Computed values

Formula  Symmetry  Case  Theory  Electron affinity [eV]
Na2ReI6  -  isolated sheet  DFT-PBE  5.1
rhombohedral GeCrTe3  R-3  isolated sheet, 1L  r²SCAN+D3(BJ)  4.4
4H-SiC  P63mc  (10-10) surface, 10.7 Å film, hydrogen-capped  DFT (LDA)  2.6
(100) orthorhombic CsTlP2S6 surface  Imm2  10.6 Å thick layer  DFT-PBE  3.9